DFT results

crystal	case	method	e²qQ/h for ¹¹B [MHz]	Voronoi atomic spin population ρ [electrons]
cubic BN	pair made of a nitrogen monovacancy and a silicon substitutional on boron (V_N–Si_B), charge +1, spin 1/2, about Cs symmetry, nucleus: B with 4 N at 1.56 to 1.57 Å, 2.49 Å from the atom with the most spin, mean of 2 alike	r2SCAN on HSE06 geometries	0.24	0.011